DFT results

We ran r2SCAN on Sc4AuSiN (Cmcm) and found that its lightness in the CIE L*a*b* color space is 75, its a* (CIELAB colour) is -3, its CIELAB yellow-blue coordinate b* is 3 and its C*_ab is 4.